Simulation summary

CsCl-type CoSi [Pm-3m] was studied in mTASK, where its average DOS within approximately ±0.4 eV of the Fermi level equals 0.501 states/eV per atom, its spin polarisation near the Fermi level equals -71.57 % and its highest spin magnetic moment among all atomic sites equals 0.897 μ_B. I on the Cl site (I(Cl)) in tetragonal Bi₄BaO₆Cl₂ [I4/mmm, No. 139] (substituted fraction x = 1/4) was studied in HSE06+D3(BJ), where its average DOS within approximately ±0.4 eV of the Fermi level equals 0.071 states/eV per atom.